Computed values

| Crystal | Case | Method | B–Mg interatomic distance (6 closest Mg neighbours) [angstrom] | B–Mg bond-stretching force constant (6 nearest Mg neighbours) [eV/Å²] |
|---|---|---|---|---|
| periclase (magnesium monoxide) | B_{O} defect, charge-neutral, N↑ − N↓ = 3 | r²SCAN | 2.21 | 5.3 |